Calculated properties

Crystal & Space group & System & Theory & Remark & Result \\
\hline
CdSc$_2$S$_4$ & No. 111 & - & DFT-r2SCAN & - & softest optical mode frequency at q = 0 (negative if unstable) 70.42 1/cm; direction-averaged optical dielectric constant 4.896; polarization-averaged long-wavelength refractive index 2.213; birefringence n$_∥$ − n$_⊥$ relative to the optic axis -0.063 \\
MgCd$_3$SeTe$_3$ & No. 156 & uniaxial strain ∥ [11-20]: -1.5% & PET-MAD-S 1.6 (machine-learned potential) & - & softest optical mode frequency at q = 0 (negative if unstable) 21.74 1/cm \\
Mo$_2$RuAl$_3$ & No. 194 & - & MACE-MPA-0 (machine-learned potential) & - & softest optical mode frequency at q = 0 (negative if unstable) 81.37 1/cm \\
Y3Lu5O4 & C2 & - & DFT-r2SCAN & - & softest optical mode frequency at q = 0 (negative if unstable) 48.02 1/cm \\
BaPtWO$_6$ & No. 149 & - & DFT-PBEsol & - & softest optical mode frequency at q = 0 (negative if unstable) 80.58 1/cm; direction-averaged optical dielectric constant 5.172; polarization-averaged long-wavelength refractive index 2.274; birefringence n$_∥$ − n$_⊥$ relative to the optic axis -0.557 \\
CsF$_2$ & No. 139 & shear strain of +5.4% between the [110] and [001] directions & DFT-PBEsol & - & softest optical mode frequency at q = 0 (negative if unstable) 108.9 1/cm \\
NaCdP & P63/mmc & - & vdW-DF3-opt1 & - & softest optical mode frequency at q = 0 (negative if unstable) -70.99 1/cm \\
Mg$_4$PdAg$_2$ & No. 166 & - & SevenNet-0 (machine-learned potential) & - & softest optical mode frequency at q = 0 (negative if unstable) 54.58 1/cm \\
Ba$_4$Y$_3$LuO$_{10}$ & No. 8 & -3% biaxial strain parallel to (010), zero out-of-plane strain & DFT-r2SCAN & - & softest optical mode frequency at q = 0 (negative if unstable) 78.72 1/cm; direction-averaged optical dielectric constant 3.800; polarization-averaged long-wavelength refractive index 1.950 \\
KTlO$_2$ & No. 166 & - & DFT-HSE06 & - & softest optical mode frequency at q = 0 (negative if unstable) 101.7 1/cm \\
In$_4$NAs$_3$ & No. 156 & at 6 GPa & MACE-MPA-0 (machine-learned potential) & - & softest optical mode frequency at q = 0 (negative if unstable) 26.74 1/cm \\
TaTiC & No. 59 & - & DFT-PBEsol & - & softest optical mode frequency at q = 0 (negative if unstable) 108.7 1/cm \\
LiZrIrSn & No. 216 & - & PET-OMAD-S (machine-learned potential) & - & softest optical mode frequency at q = 0 (negative if unstable) 143.4 1/cm \\
HP-clinoenstatite MgSiO$_3$ & - & at 4 GPa & rigid-ion Morse (force field) & - & softest optical mode frequency at q = 0 (negative if unstable) 162.9 1/cm \\
Sr$_2$Pb & No. 225 & - & DFT (LDA) & - & softest optical mode frequency at q = 0 (negative if unstable) 92.26 1/cm \\
CaLa$_2$VO$_6$ & No. 148 & - & MACE-MPA-0 (machine-learned potential) & - & softest optical mode frequency at q = 0 (negative if unstable) 41.20 1/cm \\
Al$_3$Au$_2$Zn & No. 123 & - & PET-OMAD-S (machine-learned potential) & - & softest optical mode frequency at q = 0 (negative if unstable) 42.99 1/cm \\
Sn3S2Se4 & P-3m1 & - & r2SCAN+D3(BJ) & - & softest optical mode frequency at q = 0 (negative if unstable) 19.13 1/cm \\
LiAg2SbS4 & I-4 & - & PET-OMat-S (machine-learned potential) & - & softest optical mode frequency at q = 0 (negative if unstable) 30.87 1/cm \\
SrInFeF6 & P3m1 & on the lattice of BaInFeF6 & DFT-PBEsol & - & softest optical mode frequency at q = 0 (negative if unstable) -105.1 1/cm \\
InGaPAs & No. 160 & - & PET-MAD-S 1.6 (machine-learned potential) & - & softest optical mode frequency at q = 0 (negative if unstable) 42.96 1/cm \\
K$_2$InH$_5$ & No. 123 & - & N12 & - & softest optical mode frequency at q = 0 (negative if unstable) 67.67 1/cm; direction-averaged optical dielectric constant 3.263; polarization-averaged long-wavelength refractive index 1.806 \\
CsCO$_3$ & No. 167 & - & HISS & - & softest optical mode frequency at q = 0 (negative if unstable) 17.34 1/cm \\
Ga$_3$AlP$_2$Sb$_2$ & No. 160 & uniaxial strain ∥ [11-20]: +2.4% & DFT (LDA) & - & softest optical mode frequency at q = 0 (negative if unstable) 41.27 1/cm \\
Sc5Y3N8 & P4mm & - & PET-MAD-S 1.6 (machine-learned potential) & - & softest optical mode frequency at q = 0 (negative if unstable) 93.95 1/cm \\
Cd4SnSe5 & I4/mmm & - & MACE-MPA-0 (machine-learned potential) & - & softest optical mode frequency at q = 0 (negative if unstable) 30.69 1/cm \\
H$_3$SBr & No. 160 & uniaxial strain ∥ [1-100]: -3% & r2SCAN+D3(BJ) & doubtful: it relaxed to a cell whose proportions differ from the given one's by over 8% & softest optical mode frequency at q = 0 (negative if unstable) 116.4 1/cm \\
Ga2NP & R3m & - & BEEF-vdW & - & softest optical mode frequency at q = 0 (negative if unstable) 54.22 1/cm \\
Sn2Pb3Se2Te3 & R3m & -0.8% uniaxial strain along [1-100] & DFT-r2SCAN & - & softest optical mode frequency at q = 0 (negative if unstable) -31.13 1/cm \\
Rb$_2$HOCl & No. 11 & - & r2SCAN+D3(BJ)-ATM & - & softest optical mode frequency at q = 0 (negative if unstable) 43.39 1/cm; direction-averaged optical dielectric constant 2.343; polarization-averaged long-wavelength refractive index 1.531 \\
L12 Ni3Fe & Pm-3m & +2.4% biaxial strain in the (001) plane, other dimensions held & DFT-r2SCAN & - & softest optical mode frequency at q = 0 (negative if unstable) 188.5 1/cm \\
Ag$_2$HgSiSe$_4$ & No. 31 & - & MACE-MPA-0 (machine-learned potential) & - & softest optical mode frequency at q = 0 (negative if unstable) 20.84 1/cm \\